BeCN2 (space group I-42d), +1.5% biaxial strain in the (001) plane, other dimensions held; DFT-PBEsol; electron effective mass: 0.92 m_e
Fe2Ga2O5 (space group P-3m1); rVV10; density of states within about 0.2 eV of the Fermi level: 0.331 states/eV per atom; spin polarisation near the Fermi level: -87.15 %; shear modulus (Hill average): 44.29 GPa; Young's modulus (Hill average): 116.4 GPa; elastic constant C11: 218.8 GPa; elastic constant C12: 122.3 GPa
VPtSe3Te (space group Cm); r²SCAN+D3(BJ); lattice constant a: 13.14 Å; lattice constant b: 3.675 Å; lattice constant c: 6.048 Å; density: 7.627 g/cm³; mean distance to the nearest neighbour: 2.486 Å; β of the conventional cell: 114.5 °
EuCu4P3 (space group P4/mmm); DFT-PBEsol; density of states within about 0.2 eV of the Fermi level: 0.407 states/eV per atom; spin polarisation near the Fermi level: 39.09 %; shear modulus (Hill average): 60.07 GPa; Young's modulus (Hill average): 154.7 GPa; elastic constant C11: 214.2 GPa; elastic constant C12: 53.02 GPa
Sr4Li3AgTe4F4 (space group I-42m), -1% uniaxial strain along [110]; CAM-B3LYP; calculated band gap: 6.1 eV
cubic perovskite BaNbO3 (space group Pm-3m), +0.5% biaxial strain in the (111) plane; PBEsol+DMFT; largest lasting moment of a d shell in the paramagnet: 0.200 μB; largest instantaneous moment of a d shell: 1.489 μB; mass enhancement of the quasiparticles: 1.246
Ta2SnS4Se2 (space group P3m1), +1.2% biaxial strain in the (0001) plane; rev-vdW-DF2; density of states within about 0.2 eV of the Fermi level: 0.785 states/eV per atom; energy relative to the unstrained cell: 2.777 meV/atom; mean in-plane stress, positive in tension: 1.669 GPa
MnFePt2Ni4 (space group Pmm2); DFT-r2SCAN; density of states within about 0.2 eV of the Fermi level: 0.482 states/eV per atom; spin polarisation near the Fermi level: -39.19 %; largest spin moment on one atom: 3.774 μB
Pt2CoAl2 (space group I4/mmm); DFT-r2SCAN; formation energy: -0.6 eV/atom
Ni2PbGa2 (space group P63/mmc); DFT-HSE06; bulk modulus: 105 GPa
MoAl2 (space group P6422); DFT-PBEsol; volume: 15 Å³/atom
NbS2 (space group P63/mmc), on the lattice of NbSe2; r²SCAN+D3(BJ); mean distance to the nearest neighbour: 2.503 Å; mean distance from the S site to its 3 nearest neighbours: 2.503 Å
ordered Hg0.2Mg0.8Se0.4Te0.6 (space group R3m), -1.6% uniaxial strain along [11-20]; DFT-PBEsol; volume: 31 Å³/atom
Mg3Pd2Zn (space group Cmmm); TM (remark: doubtful: it includes the strain energy of another functional's geometry); formation energy: -0.4 eV/atom
FeAu (space group Pm-3m); PET-OMat-S (machine-learned potential) (remark: not the ground state); formation energy: 0.2 eV/atom
Cu7Pb (space group Fm-3m); SevenNet-0 (machine-learned potential); volume: 14 Å³/atom